Computed values

* clean Ru(0001), band of the wag of H bonded to Ru and Si (2 modes per cell) at the reacting site after the step SiH3(NiPr2) → SiH3* + NiPr2*, 1.0 nm² cell: rev-vdW-DF2 (remark: not checked against measurements; the product may have lower forms) IR band intensity per simulation cell (electric field along the surface normal) 0.0 km/mol
* clean Mo(110), band of the rock of CH2 bonded to C and two Mo (mixed with the twist of CH2 bonded to C and two Mo; one mode per cell) at the reacting site after the step Et* → CH2=CH2* + H* (earlier: Et is adsorbed alone), 1.1 nm² cell: r²SCAN+rVV10 (remark: not checked against measurements; the product may have lower forms) IR band intensity per simulation cell (electric field along the surface normal) 0.1 km/mol
* hydroxyl-terminated α-Al$_2$O$_3$(0001) (15.3 μ-OH/nm²), band of the C-C stretch of CH bonded to two C and Ru (mixed with the bend of CH bonded to two C and Ru; scissor of CH2 bonded to two C; one mode per cell) at the reacting site after the step Ru(chd)(CO)3 → Ru(chd)(CO)2* + CO (chd = 1,3-cyclohexadiene), 1.4 nm² cell: PBEsol (remark: not checked against measurements; the product may have lower forms) IR band intensity per simulation cell (electric field along the surface normal) 1.8 km/mol
* α-cristobalite SiO2(101) with 4.9 single silanols per nm², band of the O-H stretch of hydrogen-bonded OH bonded to Si (the higher in wavenumber of 2 such; one mode per cell) at the reacting site after the step O-Ru(EtCp)* + N2H4 → O-Ru(NHNH2)* + EtCpH (earlier: Ru(EtCp)(dmpd) binds at O-H and loses dmpd as Hdmpd; dmpd = 2,4-dimethylpentadienyl), 1.6 nm² cell: rev-vdW-DF2 (remark: not checked against measurements; the product may have lower forms) IR band intensity per simulation cell (electric field along the surface normal) 14 km/mol
* amorphous InGaZnO$_4$ surface carrying 6.9 × 10¹⁴ OH/cm², band of the O-H stretch of hydrogen-bonded OH bonded to Ga and In (the lower in wavenumber of 2 such; one mode per cell) at the reacting site after the step O-H* + MoO2Cl2 → O-MoO2Cl* + HCl, 1.2 nm² cell: rev-vdW-DF2 (remark: not checked against measurements; one small patch, and a learned potential made the glass; the product may have lower forms) IR band intensity per simulation cell (electric field along the surface normal) 13 km/mol
* Ir(111), with a quarter layer of O in fcc hollows (2×2), band of the bend of CH bonded to two C and Pt (mixed with the C-C stretch of CH bonded to two C and Pt; the 3rd highest in wavenumber of 6 such; one mode per cell) at the reacting site after the step Pt(MeCp)Me3 → C9H15Pt* + H* (Pt(MeCp)Me3 dissociates at a C-H bond of the ring's methyl), 1.0 nm² cell: r²SCAN+rVV10 (remark: not checked against measurements; the product may have lower forms) IR band intensity per simulation cell (electric field along the surface normal) 0.8 km/mol
* otherwise H-covered Si(001)-2×1, band of the twist of BH2 bonded to Ge and Si (one mode per cell) at the reacting site after the step BH3(g) → BH2* + H* (at the two atoms of one dimer (bare Si and bare Ge)), 2.4 nm² cell: r²SCAN+rVV10 (remark: not checked against measurements; other bonds also changed, which the equation doesn't show; the product may have lower forms) IR band intensity per simulation cell (electric field along the surface normal) 0.0 km/mol
* NH$_2$/NH-terminated β-Si$_3$N$_4$(0001) (6.0 NH$_2$ nm⁻², 6.0 NH nm⁻²), band of the symmetric C-H stretch of CH3 bonded to C (one mode per cell) at the reacting site after the step N-Hf(NH2)(NEtMe)2* + NH3 → N-Hf(NH2)2(NEtMe)* + HNEtMe (earlier: Hf(NEtMe)4 binds at N-H and loses NEtMe as HNEtMe, then NH3 replaces the grafted group's NEtMe with NH2, releasing HNEtMe), 1.5 nm² cell: rev-vdW-DF2 (remark: not checked against measurements; the product may have lower forms) IR band intensity per simulation cell (electric field along the surface normal) 0.2 km/mol
* hydroxylated monoclinic HfO2(-111), with 2.3 terminal OH and 2.3 bridging OH per nm², band of the O-H stretch of hydrogen-bonded OH bonded to two Hf (2 modes per cell) at the reacting site before the step O-H* + ZrCl4 → O-ZrCl3* + HCl, 1.3 nm² cell: PBEsol (remark: not checked against measurements) IR band intensity per simulation cell (electric field along the surface normal) 92 km/mol
* (111) surface of MgO, hydroxylated with 13.1 bridging OH per nm², band of the antisymmetric Mg-O stretch of O bonded to Hf and three Mg (one mode per cell) at the reacting site after the step O-H* + Hf(NMe2)4 → O-Hf(NMe2)3* + HNMe2, 0.9 nm² cell: rev-vdW-DF2 (remark: not checked against measurements; the product may have lower forms; less sure, as it couples to atoms that were held) IR band intensity per simulation cell (electric field along the surface normal) 10 km/mol
* AlN(10-10), with one NH2 on each top Al and one H on each top N, band of the antisymmetric Mo-O stretch of O bonded to Mo (mixed with the twist of NH2 bonded to Al and Mo; one mode per cell) at the reacting site after the step N-H* + MoO2Cl2 → N-MoO2Cl* + HCl, 0.9 nm² cell: PBEsol (remark: not checked against measurements; the product may have lower forms) IR band intensity per simulation cell (electric field along the surface normal) 1.2 km/mol